Simulation summary

| formula | space group | case | functional | remark | result |
|---|---|---|---|---|---|
| bare Ru(0001) | - | inhibitor layer of 1,2-ethanedithiol (bound by ethanedithiol → C2H5S2* + ½ H2), 1.57 nm² cell | RPBE//r²SCAN+rVV10 | r2SCAN+rVV10 missed its lab check on layers' densities and losses | mean reaction energy of the molecules added between 0 and 0.6 per nm² -2.01 eV; mean reaction energy of the molecules added between 0.6 and 1.3 per nm² -1.71 eV; mean reaction energy of the molecules added between 1.3 and 1.9 per nm² -1.45 eV; mean reaction energy of the molecules added between 1.9 and 2.5 per nm² -1.45 eV; mean reaction energy of the molecules added between 2.5 and 3.2 per nm² -0.92 eV; mean reaction energy of the molecules added between 3.2 and 3.8 per nm² -0.18 eV |
| amorphous InGaZnO4 | - | O atom (bonded to 1 In, 2 Ga and 1 Zn at 1.83 to 2.31 Å), defect-free, quenched sample 8 | HSE06 on r²SCAN geometries | such values missed their lab check; a learned potential made the glass | NQCC C_Q for ¹⁷O -2.11 MHz |
| N at the Σ3 (112) symmetric tilt boundary with a [1-10] tilt axis in fcc rhodium | - | interstitial, 2.83 solute atoms per nm² | r²SCAN + Landauer transport | this method missed its lab check on pure metals' clean boundaries; the solute changed the boundary's structure; the functionals differ widely on the added resistance; may not be converged | solute-induced increase in specific grain boundary resistance 0.029 fΩ m²; areal resistance 0.396 fΩ m²; mean electron reflection probability 47.8 %; area-normalized Landauer conductance 1.207 ×10¹⁵ S/m² |
| reaction SiH3O(g) + e⁻ → Si(O)H2⁻(g) + H(g) | - | parent molecule: siloxy radical | PBE0-D3(BJ)//ωB97X-D3(BJ) | not checked against measurements | thermodynamic threshold (T = 0 K) 0.43 eV |
| initially bare InP(110), after adsorbing 8.2 Cl per nm² | - | removal of one surface atom as InCl3(g), 1.47 nm² cell | r²SCAN+rVV10 | not checked against measurements; a rebuilt layer, which a real surface needn't reach; an upper bound | E_removal (easiest site found, any ligands from the surface) 2.57 eV |
| gaseous WSCl4 | - | name: tetrachlorosulfidotungsten | r²SCAN-D4//ωB97X-D3(BJ) | not checked against measurements | adiabatic ionisation potential (AIP) 9.73 eV; E(neutral) − E(anion) with both at the neutral equilibrium geometry 2.97 eV; EA (adiabatic) 3.19 eV; vertical detachment energy (VDE) of the anion 3.32 eV |
| gaseous Ta((CH3)3CN)(N(CH3)2)3 | - | 10 Pa in 100 Pa of N2 | unimolecular rate theory on ωB97M-V//PBE0-D3(BJ) | this method missed its lab check on main-group rates | common logarithm of the total one-step unimolecular decomposition rate constant, in s⁻¹, at 100 °C -13.2; common logarithm of the total one-step unimolecular decomposition rate constant, in s⁻¹, at 200 °C -7.6; common logarithm of the total one-step unimolecular decomposition rate constant, in s⁻¹, at 300 °C -3.8; common logarithm of the total one-step unimolecular decomposition rate constant, in s⁻¹, at 400 °C -0.8; T at which k_uni,tot = 0.01 s⁻¹ (one-step decomposition) 355 °C |
| amorphous oxide of In and Ga in the atomic ratio 1:1 | - | O atom (bonded to 3 In at 2.08 to 2.18 Å), defect-free, quenched sample 1 | r²SCAN with semicore states | such values missed their lab check; a learned potential made the glass | NQCC C_Q for ¹⁷O 4.42 MHz |
| the gas-phase reaction MoMeCl5 → MoCl5 + Me | - | - | a collision-limit estimate on PBE0-D3(BJ) | not checked against measurements; at the collision or kT/h limit | maximum possible log10 k∞ at 200 °C, k∞ in s⁻¹ 13.0; maximum possible log10 k∞ at 300 °C, k∞ in s⁻¹ 13.1 |
| reaction Ti(N(CH3)2)2Cl* → Ti(N(CH3)2)Cl* + N(CH3)2* on Si-terminated C49-TiSi2(021) (axes a < c < b) | - | - | optB88-vdW//rev-vdW-DF2 | this method puts whole depositions too far uphill | surface reaction energy ΔE, each adsorbate in its own cell -0.48 eV |
| isolated neutral Sc–Cs atom pair | - | lowest electronic state found, relative to the separate atoms | scalar-relativistic PBE0 | not checked against measurements | V(r = 1.2 Å) 88.75 eV; V(r = 1.3 Å) 62.84 eV; V(r = 1.4 Å) 44.73 eV; V(r = 1.5 Å) 31.75 eV; V(r = 1.6 Å) 22.52 eV; V(r = 1.8 Å) 11.20 eV |
| sapphire (Al2O3) | - | (N(O)–N(O)) defect complex, charge 0, atom: Al with 4 O at 1.80 to 2.19 Å and 2 N at 1.82 to 1.95 Å, 1.8 Å from the defect | HSE06 ΔSCF on r²SCAN geometries | such values missed their lab check, which had only other elements | Al 2p core-level shift (CLS) referenced to the ideal bulk crystal -0.85 eV |
| wurtzite ZnO | P63mc | As on O's site, in its lowest form at each charge | DD-r²SCAN | not checked against measurements | relaxation volume in charge state 0 16.1 Å³; dE_f/dε for biaxial strain in the (001) plane, tension positive, q = 0 -120 meV/%; strain derivative of the defect formation energy for uniaxial stress along [100] (tensile strain positive), charge state 0, minimum over defect orientations -58 meV/%; maximum ∂E_form/∂ε over orientations, uniaxial tension along [100] with lateral relaxation, charge state 0 -21 meV/% |
| Cu_Ru in RuAl(110) (Al/Ru-terminated, site depth 2.1 Å) | - | - | rev-vdW-DF2 | this method missed its lab check on pure metals | ΔE_sub (Cu from Cu(s), Ru to Ru(s)) 0.14 eV; ΔE_seg (this site minus the equivalent site at 4.2 Å depth) -0.19 eV |
| pre-reaction adduct of Ru(C6H6) and Si(NH2)4 on the gas-phase pathway to RuH(NHSi(NH2)3)(C6H6) | - | triplet; second reactant: a molecular model of an amino group; surface modeled: silicon nitride | ωB97X-D3(BJ) (ωB97X-V for some structures) | - | entropy relative to the separated reactants at 298 K and 1 bar -153.9 J/(mol K) |
| h-BN-like AlN with 33.3% Gd substitution on the cation sublattice, layers constrained to be planar | - | clamped to the wurtzite phase's (0001) plane at -1% biaxial strain, one quasi-random Al32Gd16N48 cell | DFT-LDA | not checked against measurements | cell length a 3.294 angstrom; lattice parameter c 5.086 angstrom |
| SiGe (F-43m) with N on 1.56% of the Si sites (3.7×10²⁰ cm⁻³) | - | ordered alloy, periodic array of neutral dopants, at the undoped r2SCAN lattice, no spin-orbit coupling | r²SCAN | not checked against measurements | ratio of doped to pristine conduction band velocity where EF would lie with one electron per dopant, corrected for the array's zone folding 0.95; retained spectral weight (unfolded conduction band, at the level for 1 electron/dopant) 92 %; proportion of conduction-band wavefunction weight on N sites at EF assuming one electron per dopant 1.3 %; fraction of the conduction band on the replaced host atom prior to doping, at the filling level for one electron per dopant 0.7 % |
| wurtzite AlN | - | (0001) film at -1% biaxial strain, single domain | r²SCAN+rVV10 | - | piezoelectric tensor component e33 at fixed internal coordinates -0.48 C/m2; e33, ionic part 1.82 C/m2; unrelaxed-ion elastic constant C33 495 GPa |
| the gas-phase dissociative ionization e⁻ + SnMe3(NHtBu) → SnMe3 + NHtBu⁺ (rearranged) + 2 e⁻ | - | - | B2GP-PLYP-D3(BJ)//ωB97X-D3(BJ) | not checked against measurements | thermodynamic threshold (T = 0 K) 8.01 eV |
| amorphous In-Ga-Zn oxide (In:Ga:Zn = 3:1:2) | - | In atom (with a share of the trapped electrons; neighbours O at 2.16, 2.23, 2.24, 2.31 and 2.34 Å; nearest metal In at 2.96 Å; 2.6 Å from the defect) at interstitial H (charge -1; as a hydroxyl; nearest metals Zn at 2.4 Å, Zn at 2.4 Å, In at 2.6 Å, In at 2.7 Å and In at 2.9 Å) | r²SCAN | a learned potential made the glass; the structure isn't a minimum in HSE06; it may ionize in a larger cell; metals trap two of the electrons, and in HSE06 such forms are almost never as stable as charge +1; includes a lasting rearrangement of the glass | ns(defect) − ns(no defect) within the same atom's sphere 0.08 |
| N_O defect in a-Ga-Zn-O (Ga/Zn = 1/1) | - | at an O site originally bonded to Ga at 1.84 Å, Ga at 1.86 Å, Zn at 1.94 Å | r²SCAN | a learned potential made the glass; not checked against measurements, and a related check on crystals missed; the RPA puts such levels lower in energy; one site in one model | (−/+) level's depth below the conduction band minimum 0.86 eV |
| gas-phase association complex of HfCl4 and SiH(OSiH3)3 preceding formation of Hf(Si(OSiH3)3)Cl3 with loss of HCl | - | singlet; second reactant: a molecular model of a hydride; surface modeled: silica | ωB97X-D3(BJ) | - | length of the Hf–Cl bond that is cleaved in the reaction 2.40 angstrom; Mayer bond order of the Hf–Cl bond broken in the reaction 1.03; length of the H–Si bond that is cleaved in the reaction 1.46 angstrom; Mayer bond order of the H–Si bond broken in the reaction 1.01; Hf–Si separation for the bond created by the reaction 3.06 angstrom; bond order (Mayer) of the Hf–Si bond formed on going from reactants to products 0.04 |
| wurtzite AlN with Ca on 4.17% of the cation sites and Ta on 2.08% of the cation sites | - | stress-free, one quasi-random Al45Ca2TaN48 cell, uniform polarization reversal through the layered hexagonal structure | r²SCAN+rVV10 | - | average anion displacement during polarization switching, measured against the cations 1.172 angstrom; effective anion charge averaged over the switching path -2.98 e |
| zinc-blende BP | F-43m, No. 216 | copper on the boron site, growth conditions chosen to minimise the dopant's formation energy, chemical potentials of -0.08 eV (Cu) and -0.75 eV (B) referenced to the elements | r²SCAN with HSE06 band edges + a polaron self-interaction correction | not checked against measurements | ΔEf(q = -1) with the Fermi energy at the VBM 3.73 eV; formation energy with the Fermi level at midgap 2.74 eV |